{"compound": "C12H24MnN10O8", "space_group": "P-1", "method": "r2SCAN + spin-orbit coupling", "magnetic anisotropy constant K [MJ/m³]": 0.0025, "MAE [meV per magnetic atom]": 0.0079}
{"compound": "intermetallic Ba2Sn", "space_group": "Pnma", "system": "electrons as charge carriers", "method": "r2SCAN + spin-orbit coupling", "remark": "The undoped crystal's own electrons and holes change the coefficient by 10 μV/K or more up to 10¹⁹ per cm³ at 600 K and up to 10¹⁹ at 900 K, and the second set's often at heavier doping and lower temperature too. Those values hang on the gap, and on giving electrons and holes the same relaxation time. r2SCAN usually makes a gap too narrow. HSE06 gives these bands a gap of 0.38 eV", "peak thermoelectric power factor per relaxation time at 300 K [×10¹⁰ W/(m K² s)]": 4.8, "peak thermoelectric power factor per relaxation time at 600 K [×10¹⁰ W/(m K² s)]": 13, "peak thermoelectric power factor per relaxation time at 900 K [×10¹⁰ W/(m K² s)]": 21}
{"compound": "Pb5I2F8", "space_group": "R3m", "system": "holes in the valence band", "method": "HSE06 + spin-orbit coupling", "peak relaxation-time-normalized power factor at 300 K with S at least 100 μV K⁻¹ in absolute value [×10¹⁰ W/(m K² s)]": 2.7, "peak relaxation-time-normalized power factor at 600 K with S at least 100 μV K⁻¹ in absolute value [×10¹⁰ W/(m K² s)]": 5.3}
{"compound": "NbAs(001) [I41md]/Os(0001) [P63/mmc] interface", "method": "r2SCAN+rVV10", "remark": "the work of separation and contact potential missed their lab checks", "work of separation W_sep [J m-2]": 3.47, "contact potential across the interface [eV]": -1.02}
{"compound": "ZrP2O7", "space_group": "Pnnm", "system": "Zr-site Mn (Mn_{Zr}), in the growth that favours it most", "method": "r2SCAN with HSE06 band edges", "remark": "further charges may be stable; The perfect crystal gains by a distortion that a defect or a carrier set off in another calculation, so it is probably unstable at 0 K, and these numbers are for the undistorted form", "E_form at the VBM (q = +3) [eV]": 1.95, "E_form at the VBM (q = +1) [eV]": 1.49}
{"compound": "Li2Ti2RhIrGa2", "space_group": "P-4m2", "system": "Ir-193 Moessbauer spectrometry", "method": "r2SCAN meta-GGA", "ΔE_Q(Ir) [mm/s]": -0.03, "electric field gradient V_zz at Ir [×10²¹ V/m²]": -0.21, "Ir quadrupolar asymmetry parameter η_Q": 0.00}
{"compound": "Ca2Ge7O16", "space_group": "P-4b2", "system": "O-site Cl (Cl_{O}), site 8i at 0.07 0.86 0.34", "method": "r2SCAN with HSE06 band edges", "E_c − ε(-1/+1) [eV]": 0.79}
{"compound": "beryllium phosphide (BeP2)", "space_group": "P41212", "method": "r2SCAN + spin-orbit coupling", "undoped a-axis Seebeck coefficient at 900 K [uV/K]": -68}
{"compound": "NaC2O2", "space_group": "P21/c", "system": "at 300 K", "method": "r2SCAN meta-GGA", "lattice thermal conductivity κ_L of an individual 100 nm crystallite along the a axis [W m-1 K-1]": 1.5, "single-grain lattice thermal conductivity κ_l (b axis, 100 nm grain) [W m-1 K-1]": 1.4}
{"compound": "Sb4O5Cl2", "space_group": "P21/c", "system": "holes in the valence band", "method": "r2SCAN + spin-orbit coupling", "peak thermoelectric power factor per relaxation time at 300 K [×10¹⁰ W/(m K² s)]": 8.4, "peak thermoelectric power factor per relaxation time at 600 K [×10¹⁰ W/(m K² s)]": 19, "peak thermoelectric power factor per relaxation time at 900 K [×10¹⁰ W/(m K² s)]": 30}
{"compound": "intermetallic MnFe2Rh3", "space_group": "P4/mmm", "method": "r2SCAN + spin-orbit coupling", "magnetic anisotropy constant K [MJ/m³]": -0.20, "MAE [meV per magnetic atom]": -0.034}
{"compound": "Cr3Se2S2", "space_group": "C2/m", "method": "r2SCAN + spin-orbit coupling", "magnetic anisotropy constant K [MJ/m³]": 0.21, "MAE [meV per magnetic atom]": 0.057, "magnetic anisotropy field H_K [T]": 0.59, "hardness parameter κ": 0.57, "theoretical limit of the magnetic energy product (BH)_max [kJ/m³]": 162}
{"compound": "V2O3(SeO3)2", "space_group": "P21/c", "system": "vanadium-site Nb (Nb_{V}), site 4e at 0.39 0.13 0.63, in the growth that favours it most", "method": "r2SCAN+rVV10 with HSE06 band edges", "formation energy for E_F in the middle of the band gap [eV]": 0.40}
{"compound": "chromium rhodium germanide (Cr3Rh4Ge)", "space_group": "I4/mmm", "method": "r2SCAN + spin-orbit coupling", "magnetic anisotropy constant K [MJ/m³]": -2.78, "MAE [meV per magnetic atom]": -0.63}
{"compound": "barium rhodium ruthenium oxide (Ba2RhRuO6)", "space_group": "C2/m", "method": "r2SCAN meta-GGA", "Curie transition temperature [K]": 133, "MFA critical temperature T_c [K]": 171, "paramagnetic Curie temperature θ_p [K]": 171, "magnon stiffness constant D [meV Å²]": 127, "micromagnetic exchange constant [pJ/m]": 1.2}
{"compound": "intermetallic Ba4Cu", "space_group": "Pm-3m", "method": "r2SCAN meta-GGA", "Fermi-level density of states [per eV per atom]": 0.45, "unrenormalized Sommerfeld coefficient γ_0 [mJ/(mol K²)]": 5.30}
{"compound": "intermetallic SrRuIrGa2", "space_group": "I-4m2", "system": "Ir-193 Moessbauer spectrometry", "method": "r2SCAN meta-GGA", "ΔE_Q(Ir) [mm/s]": 3.04, "electric field gradient V_zz at Ir [×10²¹ V/m²]": 19.7, "Ir quadrupolar asymmetry parameter η_Q": 0.00}
{"compound": "monoclinic Sc2O3", "system": "interstitial Sc (Sc_{i}), in the growth that favours it most", "method": "r2SCAN with HSE06 band edges", "E_form at the VBM (q = +1) [eV]": -1.17}
{"compound": "Sc2In4O9", "space_group": "P-3c1", "system": "interstitial In, in the growth that favours it most", "method": "r2SCAN with HSE06 band edges", "remark": "further charges may be stable", "formation energy for E_F in the middle of the band gap [eV]": 0.33}
{"compound": "intermetallic MnCo2Pt8", "space_group": "C2/m", "method": "r2SCAN + spin-orbit coupling", "Mn orbital moment for magnetization along [0.38 0 1] [μB]": 0.040, "Co orbital moment for magnetization along [0.38 0 1] [μB]": 0.078, "Mn orbital moment for magnetization along [−0.55 0 1] [μB]": 0.027, "Co orbital moment for magnetization along [−0.55 0 1] [μB]": 0.048}
{"compound": "TiVPt2", "space_group": "P4/mmm", "method": "r2SCAN meta-GGA", "total spin moment (SOC included) [μB per formula unit]": 0.66}
{"compound": "barium calcium gold silicide (BaCaAuSi3)", "space_group": "Fmmm", "method": "r2SCAN meta-GGA", "electric field gradient V_zz at Au [×10²¹ V/m²]": 38.8, "Au quadrupolar asymmetry parameter η_Q": 0.31, "absolute value of the nuclear quadrupole coupling constant of gold [MHz]": 514, "highest ν_NQR(Au) [MHz]": 261}
{"compound": "intermetallic Zr2AuAl2", "space_group": "P4/mbm", "method": "r2SCAN meta-GGA", "absolute value of the nuclear quadrupole coupling constant of gold [MHz]": 46.0, "highest ν_NQR(Au) [MHz]": 23.0}
{"compound": "Al2Si2O7", "space_group": "C2/c", "system": "Si on Al's site, in the growth that favours it most", "method": "r2SCAN with HSE06 band edges", "formation energy for E_F in the middle of the band gap [eV]": 0.58}
{"compound": "Na3Ce2MnS6", "space_group": "C2/m", "method": "r2SCAN meta-GGA", "electric field gradient V_zz at Mn [×10²¹ V/m²]": 0.72, "Mn quadrupolar asymmetry parameter η_Q": 0.25, "absolute value of the nuclear quadrupole coupling constant of manganese [MHz]": 5.73, "highest ν_NQR(Mn) [MHz]": 1.70}
{"compound": "calcium manganese titanium oxide (Ca8Mn5Ti3O24)", "space_group": "P4/mmm", "method": "r2SCAN + spin-orbit coupling", "magnetic anisotropy constant K [MJ/m³]": 0.015, "MAE [meV per magnetic atom]": 0.0083}
{"compound": "intermetallic La3AgIn", "space_group": "Cmcm", "method": "r2SCAN meta-GGA", "electric field gradient V_zz at Ag [×10²¹ V/m²]": -2.96, "Ag quadrupolar asymmetry parameter η_Q": 0.46, "electric field gradient V_zz at In [×10²¹ V/m²]": -0.67, "In quadrupolar asymmetry parameter η_Q": 0.92, "absolute value of the nuclear quadrupole coupling constant of indium [MHz]": 12.6, "highest ν_NQR(In) [MHz]": 1.94}
{"compound": "Ge5As2Te8", "space_group": "P-3m1", "system": "holes in the valence band", "method": "HSE06 + spin-orbit coupling", "thermoelectric power (TEP) at 600 K with doping of 1e+18 per cubic centimetre [uV/K]": 154, "thermoelectric power (TEP) at 600 K with doping of 1e+19 per cubic centimetre [uV/K]": 222, "thermoelectric power (TEP) at 600 K with doping of 1e+20 per cubic centimetre [uV/K]": 180}
{"compound": "strontium bismuth osmium oxide (SrBiOsO6)", "space_group": "P-31c", "method": "r2SCAN meta-GGA", "electric field gradient V_zz at Os [×10²¹ V/m²]": 11.6, "Os quadrupolar asymmetry parameter η_Q": 0.00, "absolute value of the nuclear quadrupole coupling constant of osmium [MHz]": 242, "highest ν_NQR(Os) [MHz]": 121}
{"compound": "FrCmSe4", "space_group": "P4/nbm", "method": "r2SCAN + spin-orbit coupling", "magnetic anisotropy constant K [MJ/m³]": -0.16, "MAE [meV per magnetic atom]": -0.18}
{"compound": "calcium plutonium nitride (Ca3PuN4)", "space_group": "C2/m", "method": "r2SCAN shifted to the HSE06 gap", "n_c(589 nm)": 2.69, "RI (589 nm, ⊥ bc plane)": 2.94, "refractive index at 589 nm for light polarized along b": 3.15}
{"compound": "AuAsO4", "space_group": "C2/c", "system": "As-site W (W_{As}), in equilibrium with the phases into which the crystal would decompose", "method": "r2SCAN with HSE06 band edges", "formation energy for E_F in the middle of the band gap [eV]": 1.63}